Formula  Method  Remark  Activation energy from the adsorbed reactant [eV]
splitting of surface-bound SiF into adsorbed fluorine and silicon atoms on Ir(100)  r2SCAN+rVV10//rev-vdW-DF2  the same calculation in rev-vdW-DF2 missed its lab check  2.51